Computed values

| compound | symmetry | case | method | gravimetric capacity when filled with Li [mAh/g] |
|---|---|---|---|---|
| V5O6 | Fddd | element: Li | derived from the filling of voids (a learned potential's choice of filling) | 75 |
| tetragonal GaVO4 | I-4, tetragonal | - | r²SCAN | 140 |
| V2O5 | P21/c | element: Li | r²SCAN | 72 |